Computed values

Within PBEsol, FrGaO2 (I-42d, no. 122) (biaxially strained by -1.2% in the (001) plane) is found to have a static relative permittivity of 14.